Calculations on a complex of a substitutional C impurity and a substitutional Ga impurity in Si (trigonal C_3v center, charge q = -1) with r²SCAN yield a mean C–Si distance over 3 neighbors of the defect C atom in a 64-site cell with one k-point of 1.979 angstrom and a total magnetic moment (spin contribution) of 0 Bohr magnetons.